First-principles data

r2SCAN+U, with HSE06's ε∞ gives In3MoO7 (P21) a low-frequency dielectric constant of 37.4.

DFT (r2SCAN) predicts that the (10-10) surface of Nb2MnFe3 (P63/mmc) has a surface energy σ of 2.68 J/m2.

r2SCAN+rVV10 predicts that a (010)-oriented surface of SrYCuTe₃ (Cmcm, #63) has a surface energy σ of 0.55 J/m2.

Boltzmann equation in PET-OMAD, on a structure that the potential relaxed and DFT didn't gives Sn₅Te₆ (R-3m, #166) (temperature: 300) (remark: without scattering by electrons; metallic, and in good metals electrons carry most of the heat; the lattice part leaves out scattering by electrons, so may be too high) a direction-averaged lattice thermal conductivity at 300 K from the phonon BTE with a machine-learning interatomic potential of 1.82 W/m-K and a directionally averaged lattice thermal conductivity κL of the isotopically pure crystal at 300 K from the phonon BTE with an ML potential of 1.83 W/m-K.

As measured, Fe3Al (Fm-3m) has a resistivity of 80 μΩ cm. phonons alone in PBEsol, with the spins held in order, at 300 K predicts that L12 Fe₃Al has a mean free path of conduction electrons at 300 K limited by lattice vibrations alone of 11.4 nm and an intrinsic (phonon-limited) resistivity ρ at 300 K of 19.47 μΩ·cm.

DFT (r2SCAN) gives half-Heusler NdPdBi a r2SCAN electronic dielectric constant of 19.95.

DFT (r2SCAN) predicts that Sm₂Rh₃Ga₉ (Cmcm, #63) has a ΔEf of -0.77 eV per atom.

r2SCAN+rVV10 gives Nb₂SnB (P6₃/mmc, #194) a volumetric mass density of 8.04 g/cm3, an energy above the lowest-energy combination of other phases of 34 meV per atom, a cohesive energy of 6.33 eV per atom and a Fermi-level density of states of 0.50 per eV per atom.

DFT (r2SCAN) predicts that a (11-26)-oriented surface of LaMg₂Ni₉ (R-3m, #166) has a work function of 3.82 eV.

In the lab, Cs2MnCl4 (I4/mmm) shows an ordered moment of 4.9 μB (α (low-temperature, K2NiF4 type), for Mn, 4.2 K, neutron diffraction). r2SCAN+U+rVV10 gives Cs2MnCl4 (I4/mmm) a maximum local moment m_max of 4.47 Bohr magnetons, a μ0M of 0.00 T and a lowest energy among non-FM spin configurations, referenced to FM of -27 meV per magnetic atom.

DFT (r2SCAN) predicts that W (Im-3m) has a ΔEf of 0.00 eV per atom.

DFT (r2SCAN) gives Mg₂Ag₅Cd₅ (C2/m, #12) a B0 of 76 GPa.

DFT (r2SCAN) gives Na₂CaP₄O₁₂ (P4/nbm, #125) a magnetization M of 0.00 μB per atom.

Ziman's formula (on r2SCAN's electron-phonon coupling, with PBEsol's spin-orbit correction) gives La₃SnO (Pm-3m, #221) a phonon-limited TCR at 300 K of 0.352 % per K.

Ziman's formula (on r2SCAN's electron-phonon coupling, with PBEsol's spin-orbit correction) gives BiPd₂Te₂ (P6₃/mmc, #194) a temperature coefficient of the phonon-limited resistivity at 300 K (r2SCAN, with any spin-orbit correction) of 0.343 % per K.

Boltzmann equation in r2SCAN+rVV10 predicts that MgHg2Se3 (Imm2) has a mean fractional phonon linewidth at T = 300 K from r²SCAN Boltzmann transport calculations of 9.23 %.

DFT (r2SCAN) gives Ba₂Al₃Ge (Pmm2, #25) a volume of 30.1 A^3/atom.

DD-r2SCANH with spin-orbit coupling gives CdS2O3·2H2O (P21/c) an Eg^dir − Eg (DD-r2SCANH) of 0.07 eV.

DFT (r2SCAN) predicts that BaLa₂Te₃ (P-3m1, #164) has a B0 of 47 GPa.

Experimentally, ZnP2 (phase not stated) has a formation enthalpy of -101.7 kJ/mol (298 K). r2SCAN+rVV10 gives beta-ZnP₂ a ΔEf of -0.31 eV per atom.

r2SCANh predicts that BaY₂O₄ (Pnma, #62) has a calculated VBM–CBM gap of 4.68 eV.

DFT (r2SCAN) gives MgPd3Sn (Cmcm) a root mean square Fermi velocity of 8.75 10⁵ m/s, an a-axis plasma energy ħω_p of 6.42 eV, a b-axis plasma energy ħω_p of 4.61 eV and a Drude plasma frequency for E ∥ c of 7.02 eV.

DFT (r2SCAN) predicts that a (0001)-oriented surface of Tm₃CrO₆ (R-3, #148) (remark: may be polar) has a surface energy σ of 1.68 J/m2.

DFT (r2SCAN) gives the (310) surface of A15 Nb3Ga (Pm-3n) a work function of 4.02 eV.

r2SCAN+U predicts that MgMn₃Cr₈O₁₆ (P-4m2, #115) (remark: the magnetic order is undecided) has a maximum local moment m_max of 4.02 Bohr magnetons, a μ0M of 0.12 T and a lowest energy among non-FM spin configurations, referenced to FM of -25 meV per magnetic atom.

r2SCAN+rVV10 predicts that InGa2N3 (Cmc21) has a shear modulus of 90 GPa and a modulus of elasticity of 231 GPa.

hybrid DFT (HSE06) predicts that RuAsTe (P2₁/c, #14) has a phonon thermal conductivity in the direction of highest conductivity at 300 K from HSE06 Boltzmann transport calculations of 28.70 W/m-K.

r2SCAN+rVV10 predicts that AgMg₂GaS₄ (I-42m, #121) has a magnetization M of 0.00 μB per atom.

r2SCAN, without spin-orbit coupling, over all directions gives thortveitite-type In2Ge2O7 (C2/m) an electron effective mass of 0.27 m_0.

r2SCAN+DMFT at 600 K with J = 1.1 eV and a fixed double counting, paramagnetic, with an assumed rate for phonons predicts that Y₂Mn₅Co₁₂ (R-3m, #166) (j: 1.1, double counting: fixed, bands: r2scan, kelvin: 600) has a paramagnetic ρ_DMFT(600 K) of 126 μΩ·cm and a thermopower S (DMFT, PM phase, 600 K) of 7 uV/K.

r2SCAN+U gives AlCrW₂O₈ (P2/c, #13) a shear modulus of 107 GPa and a modulus of elasticity of 279 GPa.

r2SCAN+rVV10 gives Ba₃ScTe₅ (P6₃/mcm, #193) a volumetric mass density of 5.89 g/cm3, an energy above the lowest-energy combination of other phases of 0 meV per atom, a cohesive energy of 4.41 eV per atom and a Fermi-level density of states of 0.19 per eV per atom.